According to r2SCAN+rVV10//rev-vdW-DF2, *N2H4 + *Br → *NH2NH + *HBr over Mo/N-terminated β-phase Mo2N(001) (remark: not checked against measurements) has a reaction energy (each species adsorbed separately) of 1.67 eV.
At the HSE06-D3(BJ)//r2SCAN+rVV10 level, the ligand transfer O* + SOF2 → O-SOF* + F*, which hands F to a top In atom (originally bonded to 5 O) on clean bixbyite In2O3(111) (in-plane supercell area: 1.78 nm2) (remark: not checked against measurements) shows a reaction energy (from the separated reactants to the product) of -0.93 eV.
At the rev-vdW-DF2 level, SiH2I2* → SiH2I* + I* on Si-terminated C54-TiSi2(111) (8.8 preadsorbed Si/nm²) (periodic surface cell of 1.36 square nanometres) (remark: not checked against measurements) shows a reaction energy (each species adsorbed separately) of -0.65 eV.
According to rev-vdW-DF2, the reaction Al(N(CH3)2)* + H* → Al* + HN(CH3)2* on Al-terminated NiAl(100) (remark: this method puts whole depositions too far uphill) has a reaction energy (each species adsorbed separately) of 0.19 eV.
According to optB88-vdW//rev-vdW-DF2, CH3OH* dissociation to CH3O* and H* on the Ir(111) surface at a Cp precoverage of 1.9 nm⁻² (periodic surface cell of 1.61 square nanometres) (remark: not checked against measurements; the layer has a lower arrangement that the search missed) has a reaction energy (each species adsorbed separately) of -0.03 eV.
At the optB88-vdW//rev-vdW-DF2 level, the reaction Zr(CH3O)(MeCp)2(CH3)* → Zr(CH3O)(MeCp)2(CH2)* + H* on Si-terminated ZrSi2(021) (axes c < a < b) (remark: this method puts whole depositions too far uphill) shows a reaction energy (each species adsorbed separately) of -0.86 eV.
According to rev-vdW-DF2, the reaction Hf(CpH)(NH2)Cl* → Hf(NH2)Cl* + CpH* on Hf/N-terminated HfN(100) (remark: this method puts whole depositions too far uphill) has a reaction energy (each species adsorbed separately) of 0.50 eV.
At the RPBE//r2SCAN+rVV10 level, the etch step (*N)3Si(NH2) + HCl(g) → (*N)2SiCl(NH2) + *NH (HCl breaking the Si-N back bond) on amorphous Si3N4 with 4.3 NH2 and 4.3 NH per nm² (initial d(Si–N) = 1.73, 1.73, 1.79, 1.79 Å at one Si site, 1.16 nm² supercell) (remark: not checked against measurements; its edge-sharing tetrahedra may be unusually reactive; one patch of a glass that a learned potential made; one site of one small amorphous model; the surface is metastable, as it has a lower form) shows a reaction energy (from the separated reactants to the product) of 0.84 eV.
According to r2SCAN+rVV10//rev-vdW-DF2, the decomposition of surface-bound CHNH2 to surface-bound NH2 and CH on aluminum-terminated Ni2Al3(10-11) (remark: not checked against measurements) has a reaction energy (each species adsorbed separately) of -2.39 eV.
At the optB88-vdW//rev-vdW-DF2 level, the reaction Al(CH3O)I2* → Al(CH3O)I* + I* on Al-terminated D023-ZrAl3(110) (remark: this method puts whole depositions too far uphill) shows a reaction energy (each species adsorbed separately) of 0.03 eV.
According to RPBE//r2SCAN+rVV10, the etch step (*O)SiF3 + *Si-F → *O-*Si + SiF4(g) (SiF4 leaving, with a neighbour's F; once the site has reacted with 2 HF) on a-SiO2 with 4.1 F atoms/nm² (reacting Si initially has nearest neighbors F at 1.56, 1.57 and 1.57 Å and O at 1.60 Å and loses its bond to the one at 1.60 Å, 1.45 nm² cell) (remark: r2SCAN+rVV10 missed its lab check on desorption; one patch of a glass that a learned potential made; one site of one small amorphous model; the surface is metastable, as it has a lower form) has a reaction energy (to the separated products) of 1.68 eV and a desorption energy of the gaseous product of -0.30 eV.
According to optB88-vdW//rev-vdW-DF2, CH3CH2OH* dissociation to CH2CH2OH* + H* on C6H6/Mo(110) with 1.7 C6H6 species/nm² (periodic surface cell of 1.75 square nanometres) (remark: not checked against measurements) has a reaction energy (each species adsorbed separately) of -0.46 eV.
At the optB88-vdW//rev-vdW-DF2 level, the reaction CF2O* → CF2* + O* on Rh(100) (remark: not checked against measurements) shows a reaction energy (each species adsorbed separately) of -0.09 eV.
According to RPBE//rev-vdW-DF2, the reaction Co(tmeda)Cl2* + Si* → Co(tmeda)Cl* + SiCl* on Co/Si-terminated CoSi2(110) (tmeda: tetramethylethylenediamine) (remark: this method puts whole depositions too far uphill) has a reaction energy (each species adsorbed separately) of -1.45 eV.
At the optB88-vdW//rev-vdW-DF2 level, the reaction cyclo[C(CH3)CH(Si)CHCHCH]* → (MeCp)* + Si* on Sc/Si-terminated ScSi(010) (axes c < a < b) (remark: not checked against measurements) shows a reaction energy (each species adsorbed separately) of -1.53 eV.
At the optB88-vdW//rev-vdW-DF2 level, the reaction Si3H8* → SiH3SiHSiH3* + H* on Si-terminated tetragonal MoSi2(112) precovered with 4.0 N(CH3)2 per nm² (periodic surface cell of 1.24 square nanometres) (remark: not checked against measurements) shows a reaction energy (each species adsorbed separately) of -0.07 eV.